Simulation summary

Compound; Space group; Functional; Remark; Energy of mixing from BaO and CaO in the Fm-3m structure [meV/atom]
ordered Ba₀.₅Ca₀.₅O; P4/mmm; RPA@r2SCAN; -; 198.8
ordered Ba₀.₂₅Ca₀.₇₅O; Pm-3m; RPA@r2SCAN; doubtful: the cell and its end members may not have kept one structure; 178.2